Computed values

crystal, symmetry, functional, ε(0), expt.
Ag2MgP2S6, C2/c, r²SCAN, 8.6, -
Al2Cu2SeTe3, C2, r²SCAN and r²SCAN+rVV10, 9.9, -
Mn(H2PO4)2·2H2O, P21/c, r²SCAN+U+rVV10 and HSE06, 5.5, -
Cr2Ga4O9, P-3c1, r²SCAN+U and HSE06, 12.7, -
BiIrZr, F-43m, r²SCAN, 24.6, -
Ba3S4Sn, Pmm2, r²SCAN and r²SCAN+rVV10, 31.2, -
In2O5Sr2, C2/m, r²SCAN, 14.0, -
F6IrLi, R-3, r²SCAN and HSE06, 5.4, -
MgMn3O12Y4, P-1, r²SCAN+U and HSE06, 17.5, -
ErKS2, R-3m, r²SCAN and r²SCAN+rVV10, 10.8, -
Zn2SiO4, R-3, r²SCAN, 6.9, "static permittivity = 6.6 (willemite, ceramic, at microwave frequency)"
InNaSe2, R-3m, r²SCAN, 16.1, -
SrAg2SiSe3S, P1, r²SCAN and r²SCAN+rVV10, 12.7, -
GeInTe3, P-31m, r²SCAN and r²SCAN+rVV10, 18.0, -
CCaO3, P321, r²SCAN, 8.5, "CCaO3 (calcite, R-3c): static permittivity = 8.2"
Cu2LiO2, Pnma, r²SCAN and HSE06, 10.3, -
Ni5O8, C2/m, PBEsol+U, 13.5, -
MnNiO12V4, C2, r²SCAN+U and HSE06, 8.7, -
Ba3MnTa2O9, P-3m1, r²SCAN+U and HSE06, 36.6, "static permittivity = 27 (complex perovskite, ceramic, at microwave frequency)"
NdOPZn, R-3m, r²SCAN, 17.9, -
KS2Tm, R-3m, r²SCAN, 10.9, -
Cs2CaF4, I4/mmm, r²SCAN, 8.3, -
Ba3Nb2O18P4, P-1, r²SCAN, 10.5, -
LiHF2, R-3m, r²SCAN, 10.9, -